Computed values

Q: What does r²SCAN give for Al3Ta [I4/mmm] (D022 structure, in tension along [101], other stresses relaxed)?
A: The stored elastic energy at 1% elongation is 1.3 meV per atom, the stored elastic energy at 2.5% elongation is 8.0 meV per atom, the stored elastic energy at 5% elongation is 29.8 meV per atom, the stored elastic energy at 7.5% elongation is 62.5 meV per atom, the stored elastic energy at 10% elongation is 103.3 meV per atom and the stored elastic energy at 12.5% elongation is 149.3 meV per atom.

Task: estimate the r²SCAN result for W5Si3 [I4/mcm] (W5Si3-type structure, in shear on (010) along [001], other stresses relaxed).
Answer: strain energy at 1.4% shear strain 1.0 meV per atom, strain energy at 3.5% shear strain 6.3 meV per atom, strain energy at 7% shear strain 24.9 meV per atom, strain energy at 10.5% shear strain 55.4 meV per atom, strain energy at 14% shear strain 96.2 meV per atom and strain energy at 17.5% shear strain 145.1 meV per atom

Task: estimate the r²SCAN result for GeTe [R3m] (polar rhombohedral structure, in shear on (0001) along [-12-10], other stresses relaxed) (remark: past the peak, where the crystal may have given way).
Answer: strain energy at 6.1% shear strain 5.1 meV per atom

Q: What does r²SCAN give for an ordered alloy formed by replacing 1 out of every 8 In atoms with Cd in InP [F-43m] (neutral In7CdP8 cell of symmetry F-43m, in shear on (111) along [11-2], other stresses relaxed)?
A: The strain energy at 1.4% shear strain is 0.3 meV per atom, the strain energy at 3.5% shear strain is 1.8 meV per atom, the strain energy at 7% shear strain is 7.3 meV per atom, the strain energy at 10.5% shear strain is 16.2 meV per atom, the strain energy at 14% shear strain is 28.3 meV per atom and the strain energy at 17.5% shear strain is 43.4 meV per atom.

Q: What does r²SCAN give for an ordered alloy formed by replacing 1 out of every 8 Ti atoms with Cu in NTi [Fm-3m] (neutral Ti7CuN8 cell of symmetry R3m, in tension along [100], other stresses relaxed) (remark: the cell distorts with no load, and only one orientation of that was followed)?
A: The stored elastic energy at 1% elongation is 1.0 meV per atom, the stored elastic energy at 2.5% elongation is 6.2 meV per atom, the stored elastic energy at 5% elongation is 23.4 meV per atom, the stored elastic energy at 6.2% elongation is 35.0 meV per atom, the stored elastic energy at 7.5% elongation is 47.9 meV per atom and the stored elastic energy at 8.8% elongation is 61.4 meV per atom.

Q: What does r²SCAN give for O2Sn [P42/mnm] (rutile-type structure, in shear on (010) along [001], other stresses relaxed)?
A: The strain energy at 21% shear strain is 151.1 meV per atom, the strain energy at 24.5% shear strain is 199.9 meV per atom, the strain energy at 28% shear strain is 253.2 meV per atom, the strain energy at 31.5% shear strain is 310.1 meV per atom, the strain energy at 35% shear strain is 370.0 meV per atom and the strain energy at 38.5% shear strain is 432.0 meV per atom.

Task: estimate the r²SCAN result for CSi [P63mc] (6H polytype, in tension along [10-10], other stresses relaxed).
Answer: stored elastic energy at 1% elongation 1.6 meV per atom, stored elastic energy at 2.5% elongation 9.7 meV per atom, stored elastic energy at 5% elongation 37.8 meV per atom, stored elastic energy at 7.5% elongation 82.3 meV per atom, stored elastic energy at 10% elongation 140.8 meV per atom and stored elastic energy at 12.5% elongation 210.7 meV per atom

Task: estimate the r²SCAN result for In2O3 [Ia-3] (bixbyite-type structure, in shear on (011) along [1-11], other stresses relaxed).
Answer: strain energy at 1.4% shear strain 0.5 meV per atom, strain energy at 3.5% shear strain 3.2 meV per atom, strain energy at 7% shear strain 12.8 meV per atom, strain energy at 10.5% shear strain 28.6 meV per atom, strain energy at 14% shear strain 50.5 meV per atom and strain energy at 17.5% shear strain 78.1 meV per atom

Task: estimate the r²SCAN result for CdSe [P63mc] (wurtzite structure, in shear on (10-10) along [-12-10], other stresses relaxed).
Answer: strain energy at 1.4% shear strain 0.2 meV per atom, strain energy at 3.5% shear strain 1.5 meV per atom, strain energy at 7% shear strain 6.1 meV per atom, strain energy at 10.5% shear strain 13.5 meV per atom, strain energy at 14% shear strain 23.2 meV per atom and strain energy at 17.5% shear strain 34.8 meV per atom

Q: What does r²SCAN give for InN [P63mc] (wurtzite structure, in shear on (0001) along [2-1-10], other stresses relaxed)?
A: The strain energy at 1.4% shear strain is 0.5 meV per atom, the strain energy at 3.5% shear strain is 3.0 meV per atom, the strain energy at 7% shear strain is 12.0 meV per atom, the strain energy at 10.5% shear strain is 26.6 meV per atom, the strain energy at 14% shear strain is 46.5 meV per atom and the strain energy at 17.5% shear strain is 71.0 meV per atom.

Q: What does r²SCAN give for ZrN [Fm-3m] (in tension along [211], other stresses relaxed)?
A: The stored elastic energy at 1% elongation is 1.3 meV per atom, the stored elastic energy at 2.5% elongation is 8.2 meV per atom, the stored elastic energy at 5% elongation is 31.8 meV per atom, the stored elastic energy at 7.5% elongation is 68.9 meV per atom, the stored elastic energy at 10% elongation is 117.1 meV per atom and the stored elastic energy at 12.5% elongation is 173.0 meV per atom.

Task: estimate the r²SCAN result for an ordered alloy with Ga on 1 of 16 Ge sites in Ge [Fd-3m] (neutral Ge15Ga cell of symmetry F-43m, in shear on (111) along [11-2], other stresses relaxed).
Answer: strain energy at 1.4% shear strain 0.5 meV per atom, strain energy at 3.5% shear strain 3.1 meV per atom, strain energy at 7% shear strain 12.2 meV per atom, strain energy at 10.5% shear strain 27.0 meV per atom, strain energy at 14% shear strain 47.1 meV per atom and strain energy at 17.5% shear strain 71.9 meV per atom

Task: estimate the r²SCAN result for O3Y2 [Ia-3] (bixbyite-type structure, in tension along [110], other stresses relaxed).
Answer: stored elastic energy at 1% elongation 0.8 meV per atom, stored elastic energy at 2.5% elongation 5.0 meV per atom, stored elastic energy at 5% elongation 19.2 meV per atom, stored elastic energy at 7.5% elongation 41.4 meV per atom, stored elastic energy at 10% elongation 70.4 meV per atom and stored elastic energy at 12.5% elongation 104.9 meV per atom

Task: estimate the r²SCAN result for an ordered alloy formed by replacing 1 out of every 16 Mo atoms with Al in Mo [Im-3m] (neutral Mo15Al cell of symmetry Pm-3m, in tension along [100], other stresses relaxed).
Answer: stored elastic energy at 13.6% elongation 221.9 meV per atom, stored elastic energy at 15% elongation 257.1 meV per atom and stored elastic energy at 17.5% elongation 314.4 meV per atom

Task: estimate the r²SCAN result for Al3Nb [I4/mmm] (D022 structure, in uniaxial strain normal to (001), lateral lattice held) (remark: past the first instability in r2SCAN).
Answer: stored elastic energy at 18% elongation 331.5 meV per atom, stored elastic energy at 21% elongation 423.2 meV per atom, stored elastic energy at 24% elongation 517.5 meV per atom, stored elastic energy at 27% elongation 612.1 meV per atom and stored elastic energy at 30% elongation 705.1 meV per atom

Q: What does r²SCAN give for an ordered alloy formed by replacing 1 out of every 4 Al atoms with Y in AlN [P63mc] (wurtzite structure, neutral Al3YN4 cell of symmetry P3m1, Y fills whole (0001) planes, in tension along [0001], other stresses relaxed) (remark: the cell distorts with no load, and only one orientation of that was followed; a plane has slipped, so the cell is no longer wurtzite)?
A: The stored elastic energy at 1% elongation is 1.3 meV per atom, the stored elastic energy at 2.5% elongation is 8.0 meV per atom, the stored elastic energy at 5% elongation is 31.7 meV per atom, the stored elastic energy at 7.5% elongation is 69.4 meV per atom, the stored elastic energy at 10% elongation is 118.6 meV per atom and the stored elastic energy at 12.5% elongation is 175.9 meV per atom.